wurtzite GaN, Ni in an interstitial position (Ni_i), in its lowest form at each charge by r²SCAN (remark: not checked against measurements) → relaxation volume for q = +1, EF at the VBM 12.2 Å3, relaxation volume (charge state +1, electron reservoir at the CBM) 17.9 Å3, linear strain dependence of the formation energy under in-plane biaxial tension on (001), defect charge +1, Fermi level pinned at the valence band edge -243 meV/%, strain sensitivity of the defect formation energy under [100] uniaxial tensile stress, signed minimum over orientations (q = +1, Fermi level at VBM) -87 meV/%, strain coefficient of the formation energy (tension positive) for uniaxial loading along [100] with free lateral relaxation, most positive over orientations, charge +1, Fermi level at EV -71 meV/%
diamond cubic Si in Fd-3m, Sn on Si's site next to interstitial C, in its lowest form at each charge by r²SCAN → relaxation volume for q = -1, EF at the VBM 18.1 Å3, relaxation volume (charge state -1, electron reservoir at the CBM) 20.9 Å3, lowest (most negative or least positive) strain derivative of the formation energy among defect orientations, (001) biaxial tension, charge state -1, Fermi level at the valence band maximum -235 meV/%, biaxial strain coefficient of the defect formation energy ((001) plane, tensile positive), highest value over all orientations, charge state -1, Fermi energy at the valence-band edge 54 meV/%, strain sensitivity of the defect formation energy under [110] uniaxial tensile stress, signed minimum over orientations (q = -1, Fermi level at VBM) -123 meV/%, strain coefficient of the formation energy (tension positive) for uniaxial loading along [110] with free lateral relaxation, most positive over orientations, charge -1, Fermi level at EV 68 meV/%
monoclinic ZrO2 in P21/c, Ge–O complex (Ge_Zr–O_i), in its lowest form at each charge by r²SCAN (remark: not checked against measurements) → relaxation volume for q = +1, EF at the VBM 0.3 Å3, relaxation volume (charge state +1, electron reservoir at the CBM) 0.4 Å3
monoclinic HfO2 in P21/c, C–Li complex (C_O–Li_i), in its lowest form at each charge by HSE (remark: not checked against measurements) → relaxation volume for q = +1, EF at the VBM 9.8 Å3, relaxation volume (charge state +1, electron reservoir at the CBM) 9.8 Å3, linear strain dependence of the formation energy under in-plane biaxial tension on (001), defect charge +1, Fermi level pinned at the valence band edge -32 meV/%, strain derivative of the defect formation energy under uniaxial tension along [100], charge state +1, Fermi level at the VBM 28 meV/%